formula  symmetry  method  shear modulus [GPa]  Young's modulus [GPa]  Poisson ratio  density [g/cm³]  hydrostatic bulk modulus [GPa]  universal anisotropy index
tetragonal Ca2ScPd2  P4/mbm  r²SCAN  24.8  65.6  0.32  4.83  61.3  0.33
tetragonal Y2Pt3GaAl4  P-4m2  r²SCAN  25.0  70.4  0.41  8.48  124  1.3
tetragonal BaSrRh2N2  P-4m2  r²SCAN  46.1  120  0.31  6.52  95.9  2.3
tetragonal Ba5MgAg4  P4/mmm  r²SCAN  11.8  30.2  0.28  5.35  23.3  0.06
tetragonal LaFeGe3  I4mm  r²SCAN  51.6  129  0.25  7.13  84.8  0.08
orthorhombic TiTa2B4  Immm  r²SCAN  238  560  0.17  10.7  286  0.10
orthorhombic TiTa5  Cmmm  r²SCAN  56.9  154  0.36  14.7  179  0.18
Cu3AuZn4  P4/mmm  r²SCAN  33.9  93.8  0.38  10.1  134  8.2